Computed values

Within rev-vdW-DF2//r2SCAN+rVV10, CF3 on am-SiO2 with a surface OH concentration of 4.1×10¹⁴ cm⁻² (molecular adsorbate, areal density 0.69 nm⁻²) (remark: the same calculation in r2SCAN+rVV10 missed its lab check; one small patch, and a learned potential made the glass; the surface is metastable, as it has a lower form; at best metastable, as a reacted form is lower in r2SCAN+rVV10) is found to have an E_slab+ads − E_slab − E_ads,free of -0.29 eV.